DFT results

compound  space group  system  functional  cleavage energy Ecl [J/m²]
Hf3SSe2Te3  R3, #146  2D slab, 2 layers  BEEF-vdW  0.21